DFT results

| Formula | Space group | Theory | Result |
|---|---|---|---|
| TeSe | P4/mmm | PBEsol | electronic DOS in a window of about ±0.2 eV centered on the Fermi energy 0.599 states/eV per atom |
| RuCoGeSi | P21 | r2SCAN | electronic DOS in a window of about ±0.2 eV centered on the Fermi energy 0.134 states/eV per atom; spin polarization around the Fermi energy 4.64 %; maximum atom-resolved spin moment 1.045 μB |